Simulation summary

We ran DFT (r2SCAN) on Ca2PtGe3 (Pmm2) and found that its net magnetic moment is 0.00 μB per atom.

We ran r2SCAN+rVV10 on LaSbS (I4/mmm) and found that its net magnetic moment is 0.00 μB per atom.

We ran DFT (r2SCAN) on Li2TiN2 (P-3m1) and found that its net magnetic moment is 0.00 μB per atom.

We ran DFT (r2SCAN) on Rb6Na2Nb2O9 (P-1) and found that its net magnetic moment is 0.00 μB per atom.

When Ni9Sb4As6 (P21/m) is calculated with DFT (r2SCAN), the net magnetic moment is 0.00 μB per atom.

We ran r2SCAN+rVV10 on Rb2LiPS4 (P42/nnm) and found that its net magnetic moment is 0.00 μB per atom.

We ran DFT-PBE on RbTh4As5 (R-3m) and found that its net magnetic moment is 0.00 μB per atom.

When HgTh(AsO4)2 (I-4m2) is calculated with r2SCAN+rVV10, the net magnetic moment is 0.00 μB per atom.

When Ac3Th6C7 (P-3m1) is calculated with r2SCAN+rVV10, the net magnetic moment is 0.06 μB per atom.

When BaAgSeF (Cmme) is calculated with DFT (r2SCAN), the net magnetic moment is 0.00 μB per atom.

We ran DFT (r2SCAN) on Li3Pd (Fm-3m) and found that its net magnetic moment is 0.00 μB per atom.

We ran DFT (r2SCAN) on LiMoO2(PO4) (Fddd) and found that its net magnetic moment is 0.00 μB per atom.